Calculated properties

At the PW91 level, trigonal AgCuBr2 (P3m1) ((0001) plane strained biaxially by +1.5%) shows a mean electron effective mass of 0.15 m_e.
At the rSCAN level, tetragonal Sr2AlNbO6 (P4/mmm) shows a hole mass (harmonic mean over directions) of 1.274 m_e.
According to GGA-PBEsol, L1₁-ordered PtCu has a mean Fermi velocity of 7.157 10⁵ m/s.
At the CHGNet 0.3.0 (machine-learned potential) level, monoclinic Nb6AsP5 (C2) (+2% uniaxial strain parallel to [100]) shows an energy relative to the unstrained cell of 2.162 meV/atom and a uniaxial stress, positive in tension of 2.191 GPa.
At the optB86b-vdW level, Ru shows a bulk modulus of 335 GPa. In experiments on it, the bulk modulus is 320 GPa.
At the r²SCAN level, HfTiZr2O8 (I-42m) (+0.75% biaxial strain in the (001) plane) shows a strain normal to the (001) plane of -0.453 %.
At the DFT-LDA level, monoclinic In2ScGa2AlN6 (Cm) shows a hole mass (harmonic mean over directions) of 1.145 m_e.
At the DFT-LDA level, tetragonal Co9PtNi2 (P4/mmm) ((001) plane strained biaxially by +3%) shows a net magnetic moment of 1.35 μB/atom.